DFT results

crystal, symmetry, case, method, remark, result
Ta2Nb5Co6, R-3m, "(10-11) surface, film thickness 8.4 Å", MACE-MPA-0 (machine-learned potential), -, γ_surf 2.5 J/m²
TaIr2Cu, I4/mmm, -, GGA-PBEsol, -, formation energy per atom -0.4 eV atom⁻¹
γ-Nb4N3, I4/mmm, "Zn_Nb center (5-fold site), 1/20 substitution", HSE, -, ΔE_sub 2.3 eV
MgZrN2, R-3m, -, PET-OMat-S (machine-learned potential), -, arithmetic mean of the Voigt and Reuss shear moduli 119.8 GPa; Young's modulus E in the Hill approximation 292.2 GPa; Poisson's ratio (Voigt–Reuss–Hill average) 0.219; longitudinal acoustic velocity (polycrystalline average) 8.060 km/s; transverse wave speed cT in a polycrystalline solid 4.834 km/s; ΘD (elastic) 702.9 K
AgBi2S3Cl, P2_1/m, "(010) surface, film thickness 9.9 Å", HSE06@PBE, -, calculated minimum direct band gap 2.159 eV
V4Fe5Al, P4/mmm, "(110) surface, film thickness 8.0 Å", r²SCAN, doubtful, DOS within ~0.2 eV of EF 0.865 states/eV per atom; spin polarization near the Fermi level -15.73 %; largest on-site spin moment 2.644 μB
Mo2CSi, P-6m2, "neutral H_i center, cell size N_atoms = 36", GGA-PBEsol, -, DOS within ~0.4 eV of EF 0.450 states/eV per atom
VPd2Zn, P4/mmm, "(110) surface, film thickness 5.8 Å", HSE03, doubtful: it includes the strain energy of another functional's geometry, γ_surf 1.7 J/m²